Simulation summary

Compound; System; Theory; Remark; Initial-state Ga 1s binding-energy shift (relative to its element's mean in the defect-free film) [eV]; Initial-state Ga 1s binding-energy shift (relative to the same atom without the defect) [eV]
low-density amorphous structure of InGaZnO4 at 4.75 grams per cubic centimetre; "Ga atom (bonded to 4 O; 3.43 Å from the defect) at an O vacancy holding two H (charge +2; as one H on metal and a hydroxyl; the missing O was bonded to 2 In, 1 Ga and 1 Zn; nearest metals Ga at 1.9 Å, In at 2.2 Å, In at 2.6 Å, Zn at 2.6 Å and Zn at 3.5 Å)"; r2SCAN; "not checked against measurements; a learned potential made the glass; without the cell's charged background, about 0.2 eV higher per unit of positive charge; with the core hole its sign may differ"; 0.00; 0.43
amorphous In-Ga-Zn oxide (In:Ga:Zn = 1:2:1); "Ga atom (bonded to 4 O; 3.92 Å from the defect) at interstitial H (charge +1; as a hydroxyl; nearest metals Ga at 2.4 Å, In at 2.6 Å, In at 2.7 Å, In at 2.9 Å and In at 3.0 Å)"; r2SCAN; "not checked against measurements; a learned potential made the glass; without the cell's charged background, about 0.2 eV higher per unit of positive charge; with the core hole its sign may differ"; -0.23; 0.00